First-principles data

Compound	System	Theory	Remark	Transition-state free energy relative to infinitely separated reactants at 25 °C (Si–O bond forms as Si–Cl bond breaks, with H transfer) [kJ mol⁻¹]
Si-Cl scission by OH⁻ (aq., Si(SiH₃)₃-Cl cluster for post-halogen-etch Si)	microsolvated by 6 additional H2O, c(etchant) = 1 mol/L, direct path without an adduct	ωB97M-V/C-PCM//B3LYP-D4	this method missed its lab check; no saddle was found, so a constrained structure stands in for it	32.0